Si2H6 adsorbed on Ni-terminated δ-Ni2Si(100) (axes b < a < c) precovered with 2.9 CH2CHCH2 per nm², A = 1.05 nm²
functional: rev-vdW-DF2
remark: the layer rearranges into a higher form than its reference, and a lower one may exist; it may split as it lands
shortest Si–Ni bond length between adsorbate and surface: 2.25 Å
shortest H–Ni bond length between adsorbate and surface: 1.55 Å
max. Si-H bond length (adsorbate): 1.77 Å
Si-Si bond length of the adsorbed species: 2.35 Å